DFT results

With r2SCAN ΔSCF on r2SCAN+rVV10 geometries, we obtain for a Cl atom (in Cl3Si; bonded to Si, and to Ni of the surface) of reacted SiCl4 (split into Cl3Si (on Ni and Si) and Cl (on Si)) on bare NiSi (010) substrate (Pnma axes, b < a, c) (surface coverage 0.89 nm⁻²) (remark: not checked against measurements; the thin slab distorts; the surface is metastable, as it has a lower form; other products may be lower) a core-level Cl 2p3/2 binding-energy shift (relative to Cl bonded to Si in gaseous SiCl4, after adding the adsorbate-free surface's work function) of -2.44 eV, an initial-state part of the Cl 2p3/2 shift (relative to Cl bonded to Si in gaseous SiCl4, after adding the adsorbate-free surface's work function) of 0.19 eV and a final-state (screening) part of the Cl 2p3/2 shift (relative to Cl bonded to Si in gaseous SiCl4, after adding the adsorbate-free surface's work function) of -2.63 eV. With r2SCAN ΔSCF on r2SCAN+rVV10 geometries, we obtain for a Cl atom (bonded to Ga of the surface) of reacted HCl (split into Cl (on Ga) and H (on As)) on clean GaAs(110) (surface coverage 0.74 nm⁻²) (remark: not checked against measurements; other products may be lower) a core-level Cl 2p3/2 binding-energy shift (relative to Cl bonded to H in gaseous HCl) of -4.75 eV, an initial-state part of the Cl 2p3/2 shift (relative to Cl bonded to H in gaseous HCl) of -1.46 eV and a final-state (screening) part of the Cl 2p3/2 shift (relative to Cl bonded to H in gaseous HCl) of -3.29 eV. With r2SCAN ΔSCF on r2SCAN+rVV10 geometries, we obtain for a Cl atom (bonded to Al of the surface) of reacted SiCl4 (split into Cl3Si (on F) and Cl (on Al)) on F-covered AlN(0001) (3 F per 4 topmost Al) (surface coverage 1.00 nm⁻²) (remark: not checked against measurements; the slab has an unscreened polarization field; other products may be lower) a core-level Cl 2p3/2 binding-energy shift (relative to Cl bonded to Si in gaseous SiCl4) of -1.08 eV, an initial-state part of the Cl 2p3/2 shift (relative to Cl bonded to Si in gaseous SiCl4) of 0.51 eV and a final-state (screening) part of the Cl 2p3/2 shift (relative to Cl bonded to Si in gaseous SiCl4) of -1.59 eV. With r2SCAN ΔSCF on r2SCAN+rVV10 geometries, we obtain for a Cl atom (bonded to Al, and to Al of the surface; one of 3 alike) of intact adsorbed AlCl3 on clean α-Al2O3(0001) surface (surface coverage 0.73 nm⁻²) (remark: not checked against measurements) a core-level Cl 2p3/2 binding-energy shift (relative to Cl bonded to Al in gaseous AlCl3) of -1.44 eV, an initial-state part of the Cl 2p3/2 shift (relative to Cl bonded to Al in gaseous AlCl3) of -0.32 eV and a final-state (screening) part of the Cl 2p3/2 shift (relative to Cl bonded to Al in gaseous AlCl3) of -1.12 eV. Calculations on a Cl atom (no bond to the surface; accepting 3 H bonds from N) of reacted HCl (split into Cl (with no bond to the surface) and H (on N)) on β-Si3N4(10-10) slab terminated by 4.5 NH2 and 4.5 NH per square nanometer of surface (surface coverage 0.76 nm⁻²) with HSE06 ΔSCF on r2SCAN+rVV10 geometries (remark: not checked against measurements; other products may be lower) yield a core-level Cl 2p3/2 binding-energy shift (relative to Cl bonded to H in gaseous HCl) of -6.07 eV. With PBEsol ΔSCF on r2SCAN+rVV10 geometries, we obtain for a Cl atom (in Cl3H3MoN2; bonded to Mo; accepting 2 H bonds from O) of the adsorbed product of the step O-MoCl4* + N2H4 → O-MoCl3(NHNH2)* + HCl (earlier: MoCl5 binds at O-H and loses Cl as HCl) on α-cristobalite SiO2(101) surface with 4.9 single silanol groups per nm² (surface coverage 0.61 nm⁻²) (remark: not checked against measurements; the product may have lower forms) a core-level Cl 2p3/2 binding-energy shift (relative to Cl bonded to H in gaseous HCl) of -3.28 eV. Calculations on a Cl atom (bonded to Ti of the surface) of reacted ClF3 (split into Cl (on Ti), 2 × F (on Ti) and HF (with H from the slab, with no bond to the surface)) on (111) surface of TiN with a full oxygen overlayer where the next nitrogen layer would lie and hydrogen on every third oxygen atom (surface coverage 1.08 nm⁻²) with PBEsol ΔSCF on r2SCAN+rVV10 geometries (remark: not checked against measurements; an idealized termination; other products may be lower) yield a core-level Cl 2p3/2 binding-energy shift (relative to Cl bonded to 3 F in gaseous ClF3, after adding the adsorbate-free surface's work function) of -11.19 eV. With PBEsol ΔSCF on r2SCAN+rVV10 geometries, we obtain for a Cl atom (bonded to 3 Cu of the surface; one of 2 alike) of reacted SOCl2 (split into OS (on Cu) and 2 × Cl (on Cu)) on bare (111)-oriented copper surface (surface coverage 1.14 nm⁻²) (remark: not checked against measurements; other products may be lower) a core-level Cl 2p3/2 binding-energy shift (relative to Cl bonded to S in gaseous SOCl2, after adding the adsorbate-free surface's work function) of -3.16 eV. Calculations on a Cl atom (bonded to 3 Rh of the surface; one of 2 alike) of the adsorbed product of the step MoO2Cl* → MoO2* + Cl* (earlier: MoO2Cl2 dissociates at its bond to Cl) on bare Rh(111) (coverage 1.01 per nm²) with PBEsol ΔSCF on r2SCAN+rVV10 geometries (remark: not checked against measurements; the product may have lower forms) yield a core-level Cl 2p3/2 binding-energy shift (relative to Cl bonded to Mo in gaseous MoO2Cl2, after adding the adsorbate-free surface's work function) of -2.60 eV. With PBEsol ΔSCF on r2SCAN+rVV10 geometries, we obtain for a Cl atom (bonded to Mo, and to Zn of the surface; Cl-Mo 2.69 Å, Cl-surface Zn 2.34 Å) of intact adsorbed MoO2Cl2 on hydroxylated wurtzite ZnO(0001), with 5.6 bridging OH per nm² (coverage 0.92 per nm²) (remark: not checked against measurements; the slab has an unscreened polarization field; partly dissociated, with a bond stretched by over 18%; a bond of the surface opens) a core-level Cl 2p3/2 binding-energy shift (relative to Cl bonded to Mo in gaseous MoO2Cl2) of -4.61 eV. Calculations on a Cl atom (in Cl3Hf; bonded to Hf, and to Y of the surface) of the adsorbed product of the step O-H* + HfCl4 → O-HfCl3* + HCl on hydroxylated bixbyite Y2O3(111), with 3.1 bridging OH per nm² (coverage 0.52 per nm²) with PBEsol ΔSCF on r2SCAN+rVV10 geometries (remark: not checked against measurements; the product may have lower forms) yield a core-level Cl 2p3/2 binding-energy shift (relative to Cl bonded to Hf in gaseous HfCl4) of -3.31 eV. Calculations on a Cl atom (bonded to Al, and to Ru of the surface) of intact adsorbed AlMe2Cl on bare RuAl(110) (coverage 1.00 per nm²) with PBEsol ΔSCF on r2SCAN+rVV10 geometries (remark: not checked against measurements; at best metastable, as a reacted form is lower) yield a core-level Cl 2p3/2 binding-energy shift (relative to Cl bonded to Al in gaseous AlMe2Cl, after adding the adsorbate-free surface's work function) of -1.77 eV. With RPBE ΔSCF on r2SCAN+rVV10 geometries, we obtain for a Cl atom (bonded to W, and to Al of the surface; one of 4 alike) of intact adsorbed WCl5 on bare NiAl(110) (coverage 1.08 per nm²) (remark: not checked against measurements) a core-level Cl 2p3/2 binding-energy shift (relative to Cl bonded to H in gaseous HCl, after adding the adsorbate-free surface's work function) of -4.26 eV. With r2SCAN ΔSCF on r2SCAN+rVV10 geometries, we obtain for a Cl atom (bonded to Ta; Cl-Ta 2.28 Å; one of 2 alike) of intact adsorbed TaCl5 on Si-terminated bare CoSi2(111) surface (outermost trilayer Si-Co-Si) (surface coverage 0.91 nm⁻²) (remark: not checked against measurements; at best metastable, as a reacted form is lower) a core-level Cl 2p3/2 binding-energy shift (relative to Cl bonded to Ta in gaseous TaCl5, 2.32 Å from its heavy neighbour, after adding the adsorbate-free surface's work function) of -1.81 eV, an initial-state part of the Cl 2p3/2 shift (relative to Cl bonded to Ta in gaseous TaCl5, 2.32 Å from its heavy neighbour, after adding the adsorbate-free surface's work function) of 0.40 eV and a final-state (screening) part of the Cl 2p3/2 shift (relative to Cl bonded to Ta in gaseous TaCl5, 2.32 Å from its heavy neighbour, after adding the adsorbate-free surface's work function) of -2.21 eV. Calculations on a Cl atom (bonded to In; accepting an H bond from O; one of 2 alike) of intact adsorbed InCl3 on amorphous InGaZnO4 with a surface OH density of 6.9 nm⁻² (surface coverage 0.86 nm⁻²) with PBEsol ΔSCF on r2SCAN+rVV10 geometries (remark: not checked against measurements; one small patch, and a learned potential made the glass; the surface is metastable, as it has a lower form; partly dissociated, with a bond stretched by over 18%; a bond of the surface opens) yield a core-level Cl 2p3/2 binding-energy shift (relative to Cl bonded to In in gaseous InCl3) of -2.34 eV. Calculations on a Cl atom (in Cl2HSi; bonded to Si, and to W of the surface) of reacted SiHCl3 (split into Cl2HSi (on W) and Cl (on W)) on bare (110)-oriented tungsten surface (surface coverage 0.88 nm⁻²) with r2SCAN ΔSCF on r2SCAN+rVV10 geometries (remark: not checked against measurements; other products may be lower) yield a core-level Cl 2p3/2 binding-energy shift (relative to Cl bonded to Si in gaseous SiHCl3, after adding the adsorbate-free surface's work function) of -2.99 eV, an initial-state part of the Cl 2p3/2 shift (relative to Cl bonded to Si in gaseous SiHCl3, after adding the adsorbate-free surface's work function) of 0.06 eV and a final-state (screening) part of the Cl 2p3/2 shift (relative to Cl bonded to Si in gaseous SiHCl3, after adding the adsorbate-free surface's work function) of -3.05 eV. Calculations on a Cl atom (in Cl3MoO; bonded to Mo, and to 2 Mo of the surface; one of 2 alike) of the adsorbed product of the step MoOCl4 → MoOCl3* + Cl* on bare (110)-oriented molybdenum surface (surface coverage 0.89 nm⁻²) with r2SCAN ΔSCF on r2SCAN+rVV10 geometries (remark: not checked against measurements; the product may have lower forms) yield a core-level Cl 2p3/2 binding-energy shift (relative to Cl bonded to Mo in gaseous MoOCl4, after adding the adsorbate-free surface's work function) of -1.99 eV, an initial-state part of the Cl 2p3/2 shift (relative to Cl bonded to Mo in gaseous MoOCl4, after adding the adsorbate-free surface's work function) of 0.32 eV and a final-state (screening) part of the Cl 2p3/2 shift (relative to Cl bonded to Mo in gaseous MoOCl4, after adding the adsorbate-free surface's work function) of -2.31 eV. With r2SCAN ΔSCF on r2SCAN+rVV10 geometries, we obtain for a Cl atom (bonded to 2 Zr of the surface) of the adsorbed product of the step HfCl4 → HfCl3* + Cl* on bare monoclinic-phase ZrO2 (-111) substrate (surface coverage 0.75 nm⁻²) (remark: not checked against measurements; the product may have lower forms) a core-level Cl 2p3/2 binding-energy shift (relative to Cl bonded to Hf in gaseous HfCl4) of -2.97 eV, an initial-state part of the Cl 2p3/2 shift (relative to Cl bonded to Hf in gaseous HfCl4) of -1.50 eV and a final-state (screening) part of the Cl 2p3/2 shift (relative to Cl bonded to Hf in gaseous HfCl4) of -1.47 eV. Calculations on a Cl atom (in ClMoO2; bonded to Mo) of the adsorbed product of the step Si-H* + MoO2Cl2 → Si-MoO2Cl* + HCl on Si(111):H with a single H on every topmost Si atom (surface coverage 0.87 nm⁻²) with HSE06 ΔSCF on r2SCAN+rVV10 geometries (remark: not checked against measurements; the product may have lower forms; less sure, as electrons probably drifted into a level that the hole pulls down) yield a core-level Cl 2p3/2 binding-energy shift (relative to Cl bonded to Mo in gaseous MoO2Cl2) of -2.40 eV. Calculations on a Cl atom (bonded to Al; accepting 2 H bonds from O) of intact adsorbed AlMe2Cl on hydroxylated MgO(111) surface with 13.1 bridging OH groups per nm² (surface coverage 1.09 nm⁻²) with PBEsol ΔSCF on r2SCAN+rVV10 geometries (remark: not checked against measurements) yield a core-level Cl 2p3/2 binding-energy shift (relative to Cl bonded to Al in gaseous AlMe2Cl) of -3.52 eV. With r2SCAN ΔSCF on r2SCAN+rVV10 geometries, we obtain for a Cl atom (bonded to Ge of the surface) of reacted SOCl2 (split into ClOS (on Si) and Cl (on Ge)) on Si0.5Ge0.5(100)-(2×1):H with one H per dimer atom (surface coverage 0.82 nm⁻²) (remark: not checked against measurements; one random arrangement of the alloy; other products may be lower) a core-level Cl 2p3/2 binding-energy shift (relative to Cl bonded to S in gaseous SOCl2) of -3.11 eV, an initial-state part of the Cl 2p3/2 shift (relative to Cl bonded to S in gaseous SOCl2) of -1.30 eV and a final-state (screening) part of the Cl 2p3/2 shift (relative to Cl bonded to S in gaseous SOCl2) of -1.81 eV. Calculations on a Cl atom (bonded to Hf of the surface; accepting an H bond from O) of reacted Si2Cl6 (split into Cl5Si2 (on Hf and O) and Cl (on Hf)) on hydroxylated m-HfO2(-111) with terminal and bridging OH coverages of 2.3 and 2.3 nm⁻² (surface coverage 0.76 nm⁻²) with PBEsol ΔSCF on r2SCAN+rVV10 geometries (remark: not checked against measurements; other products may be lower) yield a core-level Cl 2p3/2 binding-energy shift (relative to Cl bonded to Si in gaseous Si2Cl6) of -3.61 eV. Calculations on a Cl atom (bonded to Ir of the surface; one of 3 alike) of reacted GeCl4 (split into ClGe (on Ir) and 3 × Cl (on Ir)) on (111) surface of iridium with 25% of its fcc hollows occupied by oxygen in a 2×2 superstructure (surface coverage 0.98 nm⁻²) with PBEsol ΔSCF on r2SCAN+rVV10 geometries (remark: not checked against measurements; other products may be lower) yield a core-level Cl 2p3/2 binding-energy shift (relative to Cl bonded to Ge in gaseous GeCl4, after adding the adsorbate-free surface's work function) of -3.68 eV. Calculations on a Cl atom (bonded to Al) of intact adsorbed AlCl3 on bare (0001)-oriented ruthenium surface (surface coverage 0.99 nm⁻²) with RPBE ΔSCF on r2SCAN+rVV10 geometries (remark: not checked against measurements; at best metastable, as a reacted form is lower) yield a core-level Cl 2p3/2 binding-energy shift (relative to Cl bonded to Al in gaseous AlCl3, after adding the adsorbate-free surface's work function) of -3.20 eV. With PBEsol ΔSCF on r2SCAN+rVV10 geometries, we obtain for a Cl atom (bonded to Al; accepting an H bond from O; one of 3 alike) of intact adsorbed AlCl3 on (0001) face of SiC (4H polytype) bearing one OH per uppermost Si atom (surface coverage 1.02 nm⁻²) (remark: not checked against measurements; an idealized termination) a core-level Cl 2p3/2 binding-energy shift (relative to Cl bonded to Al in gaseous AlCl3) of -3.55 eV. With PBEsol ΔSCF on r2SCAN+rVV10 geometries, we obtain for a Cl atom (bonded to Ge of the surface) of reacted HCl (split into Cl (on Ge) and H (on Ge)) on bare Ge(100) slab with p(2×2) dimer buckling (surface coverage 0.78 nm⁻²) (remark: not checked against measurements; other products may be lower) a core-level Cl 2p3/2 binding-energy shift (relative to Cl bonded to H in gaseous HCl) of -4.31 eV. Calculations on a Cl atom (in Cl4Mo; bonded to Mo; one of 2 alike) of the adsorbed product of the step MoCl5 → MoCl4* + Cl* on bare (111)-oriented aluminum surface (surface coverage 0.91 nm⁻²) with RPBE ΔSCF on r2SCAN+rVV10 geometries (remark: not checked against measurements; the product may have lower forms) yield a core-level Cl 2p3/2 binding-energy shift (relative to Cl bonded to H in gaseous HCl, after adding the adsorbate-free surface's work function) of -5.31 eV.